First-principles data

Q: What does DFT (PBEsol) give for hexagonal C$_{7}$Mo$_{6}$W (space group P$\bar{6}$m2)?
A: The electronic DOS in a window of about ±0.4 eV centered on the Fermi energy is 0.216 states/eV per atom.

Task: estimate the MEAM (force field) result for CoAl2 (space group P-3m1) (remark: doubtful: it relaxed to a cell whose proportions differ from the given one's by over 8%).
Answer: second-order elastic constant C$_{44}$ 93.61 GPa, VRH Poisson's ratio 0.294, speed of sound (longitudinal, polycrystalline) 6.690 km/s, speed of sound (shear waves, polycrystal) 3.615 km/s and elastic Debye temperature θ$_{D}$ 499.5 K

Q: What does revPBE+U give for monoclinic Fe$_{3}$La$_{2}$Ru$_{3}$Si$_{4}$ (space group P2/m)?
A: The magnetic moment per atom is 0.3 μ_B/atom.

Q: What does DFT-LDA give for cubic cobalt sulfoantimonide (space group P2$_{1}$3)?
A: The hole eff. mass (directional harmonic avg.) is 0.532 m₀.

Q: What does DFT (PBE) give for orthorhombic CoFe$_{2}$MnNi$_{8}$ (space group Pmm2) (ε_[010] = +1.2%, uniaxial)?
A: The electronic DOS in a window of about ±0.4 eV centered on the Fermi energy is 0.843 states/eV per atom, the spin polarisation of the electronic states near the Fermi level is -37.76 %, the largest on-site spin moment is 3.292 Bohr magnetons, the total energy per atom referenced to zero strain is 0.850 meV/atom and the uniaxial stress σ (positive in tension) is 2.127 GPa.

Experiment gives InP (F-43m) a band gap of 1.35 eV (300 K).
Q: What does HSE06 hybrid DFT give for zinc-blende indium monophosphide?
A: The theoretical minimum direct band gap is 1.224 eV.

Q: What does DFT (PBEsol) give for cubic InNa$_{2}$Pb (space group F$\bar{4}$3m)?
A: The formation energy is -0.1 eV atom⁻¹.

Task: estimate the PET-OMAD-S (machine-learned potential) result for trigonal CdMgS$_{3}$Zn (space group P3m1).
Answer: atomic volume 22 Å³ per atom

Q: What does DFT (PBE) give for orthorhombic O$_{7}$TaY$_{3}$ (space group Cmmm)?
A: The formation energy is -3.4 eV atom⁻¹.

Q: What does DFT (PBE) give for hexagonal Co$_{3}$Li$_{2}$NbO$_{8}$ (space group P6$_{3}$mc) (uniaxial [11$\bar{2}$0] strain of +2.4%, laterally clamped) (remark: doubtful)?
A: The CBM effective mass is 4.48 m₀.

Q: What does DFT (PBEsol) give for TiCoGa5 (space group P4/mmm) (+1% uniaxial strain along [001])?
A: The electronic DOS in a window of about ±0.2 eV centered on the Fermi energy is 0.413 states/eV per atom.

Task: estimate the DFT (PBEsol) result for trigonal ordered ZnS$_{0.5}$Te$_{0.5}$ (space group P3m1) (remark: without LO-TO splitting).
Answer: top zone-centre optical mode 299 cm⁻¹

Task: estimate the PET-OMAD-S+D3(BJ) (machine-learned potential) result for hexagonal HSeY (space group P$\bar{6}$m2) (ε_[11$\bar{2}$0] = -1.2%, uniaxial).
Answer: total energy per atom referenced to zero strain 1.246 meV/atom and uniaxial stress σ (positive in tension) -2.177 GPa

Q: What does DFT (PBE) give for ferberite (ferrous tungstate) (treated as non-magnetic) (remark: doubtful: the average over energy may be far from the value at the Fermi level itself, and can even change the other way)?
A: The electronic DOS in a window of about ±0.4 eV centered on the Fermi energy is 0.570 states/eV per atom.

Task: estimate the SevenNet-l3i5 (machine-learned potential) result for trigonal CoPd$_{2}$Si$_{6}$ (space group P$\bar{3}$m1) (remark: doubtful: it relaxed to a cell whose proportions differ from the given one's by over 8%).
Answer: bulk modulus B$_{0}$ 129 GPa

Task: estimate the PBE+U result for monoclinic F$_{6}$KNi$_{2}$ (space group C2/c).
Answer: largest on-site spin moment 2.310 Bohr magnetons